DFT results

When Ni2La [Fd-3m, no. 227] (constrained to the ZrNi2 lattice) is calculated with GGA-PBEsol, the N(E) within ~0.2 eV of EF is 0.576 states/eV per atom and the highest spin moment of any atom is 0.000 μB.

We ran WC on cubic perovskite SrNbO3 [Pm-3m] and found that its N(E) within ~0.2 eV of EF is 0.249 states/eV per atom.